Calculated properties

Task: estimate the r²SCAN result for Ge2Sb2STe4 (Cm).
Answer: formation energy from the elements -0.05 eV/atom

Task: estimate the LAK result for InGaAlP₃ (P3m1).
Answer: mean atomic volume 22.8 Å³/atom

Task: estimate the MACE-MPA-0 (machine-learned potential) result for CaCu₂PbSe₄ (I4̄).
Answer: lowest zone-centre optic mode frequency (negative when imaginary) 40.49 cm⁻¹

Q: What does PBE+D3 give for barium hydride (Fm3̄m)?
A: The theoretical minimum vertical band gap is 1.989 eV.